Computed values

According to PBE+U, KNa3MnO4 (P-1) has a formation energy of -1.72 eV/atom.
At the r2SCAN level, O₉SnSr₃Ti₂ (P4/mmm, #123) (remark: doubtful: it includes the strain energy of another functional's geometry) shows a formation energy of -3.15 eV/atom.
At the PBE level, GeInZn (F4̄3m, #216) shows a formation energy of 0.18 eV/atom.
At the LDA level, Al₂P₃Tl (I4̄m2, #119) shows a formation energy of -0.33 eV/atom.
According to LDA, B4N3Sb (P-6m2) has a formation energy of 0.95 eV/atom.
At the PBEsol level, Cd₈S₅Se₃ (P3m1, #156) shows a formation energy of -0.59 eV/atom.
According to MACE-MPA-0 (machine-learned potential), PtPdRu2Si4 (Pm) has a formation energy of -0.65 eV/atom.
At the PBE level, Mo₂SeTe₇W₂ (P3m1, #156) (remark: doubtful: it includes the strain energy of another functional's geometry) shows a formation energy of -0.17 eV/atom.
According to revTPSS, CdPdPtSb (P3m1, #156) (remark: doubtful: it includes the strain energy of another functional's geometry) has a formation energy of -0.26 eV/atom.
At the optB88-vdW level, TaMoS2Se2 (P3m1) (remark: doubtful: it includes the strain energy of another functional's geometry) shows a formation energy of -0.91 eV/atom.
At the PBE level, Hg2ZnTe3 (C2) shows a formation energy of -0.18 eV/atom.
According to PBE+D4, Al₂AsP (Cm, #8) has a formation energy of -0.51 eV/atom.
According to PBEsol, B3NPAs (P3m1) has a formation energy of -0.07 eV/atom.
According to PBE, CdHgSnS4 (I-4) has a formation energy of -0.36 eV/atom.
According to PET-OMat-S+D3(BJ) (machine-learned potential), SnHfS4 (P3m1) has a formation energy of -1.12 eV/atom.
At the PW91 level, WS3 (P4/ncc) (remark: doubtful: it includes the strain energy of another functional's geometry) shows a formation energy of -0.37 eV/atom.